{"formula": "Cs2CeCl6", "sg": "P-3m1", "case": "(0001) surface, 12.0 Å film", "xc": "DFT (r2SCAN)", "electron affinity χ [eV]": 5.33}